Formula, Symmetry, Case, Method, Remark, Surface energy per unit area [J/m2]
URuB4, Cmmm, "(010) surface, 9.3 Å film", HISS, doubtful: it includes the strain energy of another functional's geometry, 3.1